Task: estimate the CHGNet 0.3.0 (machine-learned potential) result for HMnOI (No. 26) ((010)-plane biaxial strain: -2%).
Answer: strain energy Es 1.533 meV/atom and mean in-plane stress (negative in compression) -0.719 GPa